| crystal | space group | case | method | result |
|---|---|---|---|---|
| TaVGa₂ | No. 38 | - | DFT-HSE06 | calculated band gap 0.0 eV |
| Bi₄Se₃O₄ | No. 38 | (010) in-plane biaxial strain of -2.4% | DD-RSH-CAM | calculated band gap 1.2 eV |
| Cs₄Na₂Li₂TeSe₃ | No. 42 | P = 1.5 GPa | PET-OMat-S (machine-learned potential) | lowest optical phonon at the zone centre (negative if imaginary) 45.91 cm⁻¹ |
| Hf₂Nb₂In | No. 139 | - | DFT-HSE06 | volume 20 Å³ per atom |
| Sr₂CuAgP₂ | No. 187 | - | DFT-HSE06 | electron effective mass 0.70 electron masses |
| InAl₄P₅ | No. 44 | - | PET-OMat-S (machine-learned potential) | elastic Debye temperature 460.7 K |
| LiRh₂Mg | No. 225 | - | GAM | elastic constant C44 48.99 GPa; Poisson's ratio (Hill average) 0.328 |
| SrCuYSe₃ | No. 11 | - | revPBE0 | calculated band gap 2.2 eV |